ordered In0.5Ga0.25Al0.25Se [C2, #5] ((001) in-plane biaxial strain of +3%) was studied in HISS, where its computed Eg (direct) equals 2.423 eV.
CaRuO4 (calcium ruthenium oxide) [I4_1/a, #88] ((001) in-plane biaxial strain of +0.5%) was studied in r²SCAN0, where its computed Eg (direct) equals 3.422 eV and its highest spin moment of any atom equals 1.189 Bohr magnetons.
Within r2SCAN meta-GGA, ordered In0.2Al0.8P0.8As0.2 [R3m, #160] is found to have a computed Eg (direct) of 2.479 eV.
GeSi5C6 [P3m1, #156] (in the SnSi5C6 lattice) was studied in r²SCAN+D3(BJ), where its computed Eg (direct) equals 3.480 eV.
trichloroborane (BCl3) [P6_3/m, #176] (pressure: 1 GPa) was studied in PBEsol+D3, where its computed Eg (direct) equals 4.355 eV.
AlAgSTe [I2_12_12_1, #24] was studied in evGW0@r²SCAN, where its computed Eg (direct) equals 2.313 eV.
MgCN2 [R-3m] (-1% uniaxial strain along [11-20]) was studied in HSE06 hybrid DFT, where its computed Eg (direct) equals 5.944 eV.
Within DD-r²SCANH, Y2Se2Te [Immm, #71] is found to have a computed Eg (direct) of 2.977 eV.
HfSi2O6 [Cm, #8] (in the HfTi2O6 lattice) was studied in HSE06 hybrid DFT, where its computed Eg (direct) equals 3.992 eV.
TiGeO4 [P2_12_12, #18] was studied in DD-RSH-CAM, where its computed Eg (direct) equals 5.148 eV.
Ba2GaVO6 (barium gallium vanadium oxide) [Fm-3m, #225] (in the Ba2GaTaO6 lattice) was studied in GW (G0W0@HSE06), where its computed Eg (direct) equals 2.835 eV.
Within r2SCAN meta-GGA, CsNa2Sb (cesium sodium antimonide) [R-3m, #166] is found to have a computed Eg (direct) of 0.782 eV.
BiFe2SbO8 [Immm, #71] (+1.6% uniaxial strain parallel to [100]) was studied in r2SCAN meta-GGA, where its computed Eg (direct) equals 0.885 eV.
ordered Rb1.25K0.75S [Pm, #6] was studied in GGA-PBEsol, where its computed Eg (direct) equals 2.127 eV.
Within DD-RSH-CAM, GaCsPH [P3m1, #156] is found to have a computed Eg (direct) of 2.449 eV.
caesium nitrate (CsNO3) [R3m, #160] was studied in GGA-PBEsol, where its computed Eg (direct) equals 3.228 eV.
Within HISS, TiSnS4 [P3m1] is found to have a computed Eg (direct) of 1.849 eV.
Within r2SCAN meta-GGA, calcium difluoride (CaF2) [P4_2/mnm, #136] is found to have a computed Eg (direct) of 7.539 eV. Experiment gives CaF2 (fluorite, Fm-3m) a smallest direct gap of 11.7 eV (single crystal, Γ15-Γ1 interband transition, above exciton peak, reflection spectra).
CaAgP (calcium silver phosphide) [P6_3/mmc, #194] was studied in HSE06 hybrid DFT, where its computed Eg (direct) equals 0.928 eV.
Within PBE0, tetragonal antiperovskite Li2HOCl is found to have a computed Eg (direct) of 7.886 eV.
Within HSE06 hybrid DFT, RbNbO3 [R3m] is found to have a computed Eg (direct) of 4.574 eV.
KTlS [P3m1] was studied in N12-SX, where its computed Eg (direct) equals 2.371 eV.
K2TlAsCl6 [R3] was studied in AK13, where its computed Eg (direct) equals 3.164 eV.
Within vdW-DF2, 2H-carborundum [P6_3mc, #186] (-4.5% uniaxial strain parallel to [0001]) is found to have a computed Eg (direct) of 3.890 eV. As measured, unstrained SiC (cubic, F-43m) has a smallest direct gap of 6.0 eV (300 K).
Within r2SCAN meta-GGA, InCd2AgSe2S2 [Fmm2, #42] (in the NaCd2InSe2S2 lattice) is found to have a computed Eg (direct) of 0.797 eV.
ScO2 [C2/m] was studied in HSE06 hybrid DFT, where its computed Eg (direct) equals 5.407 eV.
chalcopyrite CdSnAs2 [I-42d] was studied in HSE06 hybrid DFT, where its computed Eg (direct) equals 0.262 eV. In experiments on CdSnAs2 (I-42d), the band gap is 0.26 eV (chalcopyrite).
Sr2PdH4 [I4/mmm] was studied in DFT-LDA, where its computed Eg (direct) equals 1.202 eV.
ordered Hg0.5Cd0.5Se0.75Te0.25 [P-4m2, #115] was studied in HSE06 hybrid DFT, where its computed Eg (direct) equals 0.422 eV.
Within HSE06 hybrid DFT, wurtzite aluminium arsenide [P6_3mc, #186] (-1.2% uniaxial strain parallel to [0001]) is found to have a computed Eg (direct) of 2.455 eV. Experiment gives unstrained AlAs (cubic, F-43m) a smallest direct gap of 2.95 eV.
Within r2SCAN meta-GGA, PbS [P21/m] (at 3 GPa) is found to have a computed Eg (direct) of 0.950 eV. Measurements on PbS (rocksalt, Fm-3m) at ambient pressure find a smallest direct gap of 0.41 eV (300 K).
silver(I) cyanide (AgCN) [R3m, #160] was studied in revM06, where its computed Eg (direct) equals 6.995 eV.